Ir4Mg (space group #87), 193Ir Mössbauer effect; r2SCAN; Ir quadrupole splitting: 1.23 mm/s; principal component of the electric field gradient at the iridium site: 7.44 ×10²¹ V/m²; η of the EFG at Ir: 0.67
P-4m2 Si3Ge(112) [diamond structure (110)] on I-42d CuGaS2(110); r2SCAN+rVV10; interface dipole Δ: 0.13 eV
SD-Li2NO2P; r2SCAN (remark: signs depend on the cell's orientation); electro-optical coefficient r33: 0.46 pm/V; electro-optical coefficient r23: 0.24 pm/V; electro-optical coefficient r42: 0.20 pm/V; electro-optical coefficient r13: -0.18 pm/V; electro-optical coefficient r51: -0.10 pm/V
La5Si3/InGaAs2 (001); r2SCAN with HSE06 band edges (remark: this method failed its lab check); barrier height ΦBn: -0.38 eV; barrier height ΦBp: 0.90 eV
AlSr2Zn (space group #160); r2SCAN+rVV10; magnitude of the Al quadrupole coupling constant: 6.53 MHz; maximum aluminum nuclear quadrupole resonance (NQR) frequency: 1.96 MHz
Ag4Se4Ti (space group #121); HSE06 with spin–orbit coupling; thermoelectric power of the undoped crystal at 900 K with density-of-states scattering: 462 uV/K
MgN2Ti (space group #166); HSE06 with spin–orbit coupling; Sa (undoped, 600 K): 61 uV/K
CeLaO2Os2P2 (space group #99); r2SCAN; η of the EFG at La: 0.45; principal component of the electric field gradient at the osmium site: 24.0 ×10²¹ V/m²; η of the EFG at Os: 0.01
CaGePt (space group #62); r2SCAN; principal component of the electric field gradient at the platinum site: 19.8 ×10²¹ V/m²; η of the EFG at Pt: 0.27
Na2O8PdSe2 (space group #2); r2SCAN shifted to the HSE06 gap; direct absorption edge (α = 10 μm⁻¹): 5.47 eV
Pd9PtAu2 (space group P4/mmm), 197Au Mössbauer spectrum; r2SCAN; Au quadrupole splitting: 0.12 mm/s; principal component of the electric field gradient at the gold site: 1.16 ×10²¹ V/m²; η of the EFG at Au: 0.00
Ca5Si2Sb (space group I4/mcm); r2SCAN; net spin moment: 0.00 μB per atom
HfSe6Zr2 (space group #164); r2SCAN with spin–orbit coupling (remark: The undoped crystal's own electrons and holes change the coefficient by 10 μV/K or more up to 10¹⁸ per cm³ at 600 K and up to 10¹⁹ at 900 K, and the second set's often at heavier doping and lower temperature too. Those values hang on the gap, and on giving electrons and holes the same relaxation time. r2SCAN usually makes a gap too narrow. HSE06 gives these bands a gap of 0.82 eV); intrinsic electrical conductivity in the c direction divided by the relaxation time at 300 K: 0.00016 ×10¹⁸ per Ω m s; intrinsic electrical conductivity in the c direction divided by the relaxation time at 600 K: 0.055 ×10¹⁸ per Ω m s; intrinsic electrical conductivity in the c direction divided by the relaxation time at 900 K: 0.46 ×10¹⁸ per Ω m s
Al0.8Be0.2O1.4/GaN interface; r2SCAN (remark: a learned potential made the glass); volumetric mass density of the gate dielectric: 2.856 g/cm³; electronic contribution to the insulator's dielectric constant: 2.664
Cu2GeHgS3Se (space group #8), Sb incorporated on the Ge sublattice (Sb_Ge); HSE06; trap level Et − Ev (+/0): 0.85 eV; trap depth Ec − Et (+/0): 0.09 eV
In6IrSr2 (space group #164); r2SCAN; principal component of the electric field gradient at the iridium site: -7.53 ×10²¹ V/m²; η of the EFG at Ir: 0.00
Fd-3m YPt2(100) on Cmc21 Bi2SiO5(100); r2SCAN+rVV10 (remark: this method failed a lab check: work of separation); work of interfacial separation: 2.38 J/m^2
cubic MgAl2O4 (100)/defect chalcopyrite ZnAl2Se4 (100) interface; r2SCAN+rVV10; work of interfacial separation: 0.98 J/m^2; interface dipole Δ: -0.86 eV
CaO3Tc (space group #62); r2SCAN with spin–orbit coupling; orbital moment μL of Tc for spins parallel to the c axis: -0.038 μ_B; orbital moment μL of Tc for b-axis magnetisation: -0.038 μ_B
bismuth-IV; r2SCAN+rVV10; lowest bulk plasmon energy: 14.31 eV; width of the hyperbolic frequency range: 0.00 eV
Ti5V(PO4)6 (space group P1); r2SCAN+U shifted to the HSE06 gap; direct contribution to the absorption coefficient at 589 nm: 3.7 per μm
CoFePt2 (space group #139); r2SCAN; principal component of the electric field gradient at the platinum site: 7.44 ×10²¹ V/m²; η of the EFG at Pt: 0.00
GePd3Pt (space group #12); r2SCAN; principal component of the electric field gradient at the platinum site: 10.5 ×10²¹ V/m²; η of the EFG at Pt: 0.55
TiNbMnFe (space group P4mm); r2SCAN; ΔE_hull: 61 meV per atom
Hf3CoIrCuAl3 (space group P-6); r2SCAN; principal component of the electric field gradient at the iridium site: 42.0 ×10²¹ V/m²; η of the EFG at Ir: 0.00; magnitude of the Ir quadrupole coupling constant: 828 MHz; maximum iridium nuclear quadrupole resonance (NQR) frequency: 414 MHz
O6OsSr3 (space group #2), 189Os Mössbauer effect; r2SCAN; electric quadrupole interaction parameter eQV_zz for osmium: -13.97 mm/s; principal component of the electric field gradient at the osmium site: -19.6 ×10²¹ V/m²; η of the EFG at Os: 0.05
BaMgPt2In (space group I-4m2); r2SCAN; principal component of the electric field gradient at the platinum site: -20.8 ×10²¹ V/m²; η of the EFG at Pt: 0.68
alpha-bismuth(III) selenide, conduction electrons; r2SCAN with spin–orbit coupling (remark: The undoped crystal's own electrons and holes change the coefficient by 10 μV/K or more up to 10¹⁸ per cm³ at 300 K, up to 10¹⁹ at 600 K and up to 10¹⁹ at 900 K, and the second set's often at heavier doping and lower temperature too. Those values hang on the gap, and on giving electrons and holes the same relaxation time. r2SCAN usually makes a gap too narrow. HSE06 gives these bands a gap of 0.09 eV); absolute Seebeck coefficient S(T = 600 K) at doping level N = 1e+18 cm⁻³: -54 uV/K
AgAl2AuLa (space group #119), 197Au Mössbauer effect; r2SCAN; Au quadrupole splitting: -0.37 mm/s; principal component of the electric field gradient at the gold site: -3.48 ×10²¹ V/m²; η of the EFG at Au: 0.00
AuCNb2 (space group #160), 197Au Mössbauer effect; r2SCAN; Au quadrupole splitting: -3.72 mm/s; principal component of the electric field gradient at the gold site: -35.0 ×10²¹ V/m²; η of the EFG at Au: 0.00
Ge2La2NSc2 (space group #139); r2SCAN; closest Sc–N contact distance: 2.19 angstrom; closest La–N contact distance: 2.71 angstrom; closest Sc–Ge contact distance: 2.96 angstrom
CoMn5 (space group #12); r2SCAN with spin–orbit coupling; local orbital moment on Co with [0.01 0 1] as the spin quantisation axis: 0.055 μ_B